DFT results

Q: What does r2SCAN+rVV10 give for an atomically thin sheet of tetragonal CoTe in P4/nmm, no. 129 (layer number N = 1)?
A: The density of states within about 0.2 eV of the Fermi level is 1.162 states/eV per atom.

Task: estimate the DFT (PBEsol) result for tetragonal TaCo8 in I4/mmm, no. 139.
Answer: energy of formation 0.0 eV per atom

Task: estimate the DFT (PBEsol) result for tetragonal Mn2Ga5(100) in P4/mbm, no. 127 (thickness t = 4.3 Å).
Answer: work function 4.4 eV

Q: What does r2SCAN+SOC give for the (100) surface of CeRu2P2 in I4/mmm (6.0 Å film) (remark: doubtful: the cell's symmetry or starting geometry may have kept it from a lower structure)?
A: The work function is 4.1 eV.

Q: What does HISS give for monoclinic TiMnO4(001) in P2/c, no. 13 (thickness t = 9.7 Å) (remark: not the ground state)?
A: The electron affinity is 5.7 eV.

Q: What does r2SCAN meta-GGA give for orthorhombic La2Ir4RhGe3 in C222, no. 21?
A: The lattice constant a is 6.003 Å, the lattice constant b is 6.004 Å and the lattice constant c is 10.37 Å.

Q: What does DFT-LDA give for hexagonal CoAl3(0001) in P6_3/mmc, no. 194 (thickness t = 3.7 Å)?
A: The density of states within about 0.2 eV of the Fermi level is 0.815 states/eV per atom, the spin polarisation near the Fermi level is 51.01 % and the largest spin moment on one atom is 0.443 μB.

Q: What does DFT (PBEsol) give for rhombohedral Pb2Sn2S3Se(10-10) in R-3m, no. 166 (thickness t = 6.0 Å)?
A: The surface energy is 0.4 J/m².

Q: What does MACE-MPA-0 (machine-learned potential) give for SrAuAg in P-6m2 (remark: without LO-TO splitting)?
A: The top optical phonon is 130 cm⁻¹.

Q: What does PBEsol+DMFT give for Pb_{V} in 1T-VSe2 (25% Pb substitution)?
A: The largest lasting moment of a d shell in the paramagnet is 1.123 μB and the largest instantaneous moment of a d shell is 2.089 μB.

Q: What does r2SCAN meta-GGA give for O_{i}⁰ in cubic Cu5ZnO8 in F-43m, no. 216 (vs. pure elements, 28 atoms/cell)?
A: The defect formation energy is 1.7 eV.

Q: What does r2SCAN meta-GGA give for orthorhombic Ta2Pd in Fmmm, no. 69?
A: The density of states within about 0.2 eV of the Fermi level is 0.750 states/eV per atom and the mean Fermi velocity is 4.671 10⁵ m/s.

Q: What does r2SCAN+SOC give for Hf substituting for Sc in Sc2TiRh5B2 in P4/mbm (1 in 8) (remark: doubtful: it includes the strain energy of another functional's geometry)?
A: The substitution energy is 0.3 eV.

Q: What does r2SCAN+rVV10 give for As_{O} in defect antifluorite Li6CoO4 (site fraction 1/16)?
A: The theoretical widest gap near the Fermi level is 0.657 eV and the theoretical gap between filled and empty levels is 0.426 eV.

Task: estimate the r2SCAN meta-GGA result for hexagonal Hf6Sn2Ge(10-10) in P-62m, no. 189 (thickness t = 6.5 Å).
Answer: theoretical band gap 0.0 eV

Task: estimate the DFT-LDA result for cubic MgZrCo2(110) in Fm-3m, no. 225 (thickness t = 4.3 Å) (remark: doubtful: it includes the strain energy of another functional's geometry).
Answer: surface energy 1.9 J/m²

Q: What does r2SCAN+rVV10 give for tetragonal Hf3Te2 in I4/mmm, no. 139?
A: The density of states within about 0.4 eV of the Fermi level is 0.515 states/eV per atom.

Task: estimate the r2SCAN meta-GGA result for the (100) surface of Nb5Ni in Cmmm (9.1 Å film).
Answer: mean distance to the nearest neighbour 2.709 Å, distance between the film's outermost nuclei 6.923 Å and shortest distance between two atoms 2.565 Å

Task: estimate the r2SCAN meta-GGA result for Va_{Pd}⁰ (site 2 of 2) in tetragonal Pd3Au12In in P4/mmm, no. 123 (32-atom supercell).
Answer: density of states within about 0.4 eV of the Fermi level 0.288 states/eV per atom

Q: What does BEEF-vdW give for orthorhombic TiMo3(010) in Cmmm, no. 65 (thickness t = 11.2 Å)?
A: The density of states within about 0.2 eV of the Fermi level is 1.070 states/eV per atom.

Task: estimate the r2SCAN meta-GGA result for monoclinic Hf3Se4 in C2/m, no. 12.
Answer: shortest distance between two atoms 2.644 Å

Q: What does HSE06 hybrid DFT give for Va_{Mo}⁰ in orthorhombic Ti2TaMoSi4 in Pmm2, no. 25 (32-atom supercell)?
A: The density of states within about 0.4 eV of the Fermi level is 0.358 states/eV per atom.

Task: estimate the HSE06 hybrid DFT result for TaV2Ir3Rh3Co3 in P-1.
Answer: theoretical band gap 0.0 eV

Task: estimate the HSE12s result for the (100) surface of Ag7Cu2 in C2/m (13.0 Å film).
Answer: theoretical band gap 0.0 eV